GGA-PBEsol run on Ni2Nb2Si3Ge (P4mm), constrained to the Ni2Mo2Si3Ge lattice finished: density of states N(E) averaged over approximately EF ± 0.2 eV = 0.687 states/eV per atom
r2SCAN+rVV10 run on Ta2GaCl6 (C2/m), -1% (001) biaxial strain finished: density of states N(E) averaged over approximately EF ± 0.2 eV = 0.109 states/eV per atom, E_strain = 1.556 meV/atom, average of the two in-plane principal stresses (tension taken as positive) = -0.857 GPa
rev-vdW-DF2 run on CoNi5Si3 (I-4m2), constrained to the CoPt5Si3 lattice finished: density of states N(E) averaged over approximately EF ± 0.2 eV = 0.612 states/eV per atom
rVV10 run on NiPtSi2 (Pmc21), constrained to the IrPtSi2 lattice finished: density of states N(E) averaged over approximately EF ± 0.2 eV = 0.316 states/eV per atom
GGA-PBEsol run on KB6 (Pm-3m) finished: density of states N(E) averaged over approximately EF ± 0.2 eV = 0.244 states/eV per atom, G_Hill = 103.9 GPa, E_VRH = 248.9 GPa, elastic tensor component C11 = 344.3 GPa, elastic tensor component C12 = 33.53 GPa, elastic tensor component C44 = 78.97 GPa
GGA-PBEsol run on AgCo4 (I4/m), constrained to the IrCo4 lattice finished: density of states N(E) averaged over approximately EF ± 0.2 eV = 0.913 states/eV per atom, spin polarisation in the vicinity of the Fermi level = -66.80 %, maximum spin magnetic moment on a single atom = 1.590 μB, magnetocrystalline anisotropy energy (MAE, easy axis positive) = 0.036 meV/atom, magnetocrystalline anisotropy energy per unit volume (positive values favor an easy axis) = 0.518 MJ/m³, orbital moment m_orb of the most strongly magnetic element = 0.073 μB
r2SCAN+SOC run on TaCo4Ga3 (I4/mmm) finished: density of states N(E) averaged over approximately EF ± 0.2 eV = 0.288 states/eV per atom, maximum spin magnetic moment on a single atom = 0.794 μB, highest atom-resolved orbital moment mL in absolute value = 0.023 μB
LDA (VWN) run on SbNiF6 (R-3) finished: density of states N(E) averaged over approximately EF ± 0.2 eV = 0.326 states/eV per atom, spin polarisation in the vicinity of the Fermi level = -74.27 %, maximum spin magnetic moment on a single atom = 1.389 μB
GGA-PBEsol run on Mo2NiAs (P21/m) finished: density of states N(E) averaged over approximately EF ± 0.2 eV = 0.604 states/eV per atom
HSE06 run on HfAlN (P4/nmm) finished: density of states N(E) averaged over approximately EF ± 0.2 eV = 0.241 states/eV per atom, G_Hill = 99.35 GPa, E_VRH = 240.0 GPa, elastic tensor component C11 = 351.6 GPa, elastic tensor component C12 = 136.0 GPa, elastic tensor component C13 = 65.52 GPa
r2SCAN+rVV10 run on Pd6CuAl2 (Fmmm) finished: density of states N(E) averaged over approximately EF ± 0.2 eV = 0.317 states/eV per atom
mBEEF run on Ru2CuNiAl4 (P4mm) finished: density of states N(E) averaged over approximately EF ± 0.2 eV = 0.378 states/eV per atom
SCAN run on PbGeSi (P-3m1) (remark: doubtful) finished: density of states N(E) averaged over approximately EF ± 0.2 eV = 0.487 states/eV per atom
LDA run on ZrTaS2Te2 (P3m1) finished: density of states N(E) averaged over approximately EF ± 0.2 eV = 0.605 states/eV per atom
LDA run on MnRhP (P-62m) finished: density of states N(E) averaged over approximately EF ± 0.2 eV = 0.465 states/eV per atom, spin polarisation in the vicinity of the Fermi level = -61.15 %, maximum spin magnetic moment on a single atom = 3.193 μB
OFR2 run on Hf4WN4 (I4/m) finished: density of states N(E) averaged over approximately EF ± 0.2 eV = 0.171 states/eV per atom
rVV10 run on Mo2RhS2Se4 (P3m1) finished: density of states N(E) averaged over approximately EF ± 0.2 eV = 0.309 states/eV per atom
BEEF-vdW run on PtPd2Zn6 (C2/m) finished: density of states N(E) averaged over approximately EF ± 0.2 eV = 0.251 states/eV per atom
PBEsol+D3(BJ) run on Mg6GaAl (P4/mmm) finished: density of states N(E) averaged over approximately EF ± 0.2 eV = 0.391 states/eV per atom
r²SCAN run on Zr6GeSb (Pm-3) finished: density of states N(E) averaged over approximately EF ± 0.2 eV = 1.192 states/eV per atom
LDA run on HfAg (P4/nmm), shear strain of +2.25% between the [100] and [001] directions finished: density of states N(E) averaged over approximately EF ± 0.2 eV = 0.536 states/eV per atom, avg. Fermi velocity vF = 4.907 10⁵ m/s
r²SCAN run on ZrTa2CrC4 (R3m) finished: density of states N(E) averaged over approximately EF ± 0.2 eV = 0.233 states/eV per atom, spin polarisation in the vicinity of the Fermi level = 0.57 %, maximum spin magnetic moment on a single atom = 2.517 μB
GGA-PBEsol run on IrCu4Al5 (C2/m) finished: density of states N(E) averaged over approximately EF ± 0.2 eV = 0.273 states/eV per atom, G_Hill = 75.51 GPa, E_VRH = 191.9 GPa, Voigt-Reuss-Hill Poisson ratio ν_VRH = 0.271, longitudinal wave velocity of the polycrystalline aggregate = 5.887 km s⁻¹, S-wave velocity of the polycrystalline material = 3.301 km s⁻¹
SCAN run on NbWGe2Si2 (C2/m), at 5 gigapascals finished: density of states N(E) averaged over approximately EF ± 0.2 eV = 0.246 states/eV per atom